First-principles data

Crystal & Symmetry & Method & Heat of formation [eV atom⁻¹] \\
\hline
Nb11Pd & P4/mmm & DFT-r2SCAN & -0.05 \\
AgCd$_2$AlTe$_4$ & I$\bar{4}$2m, No. 121 & r2SCAN+rVV10 & -0.46 \\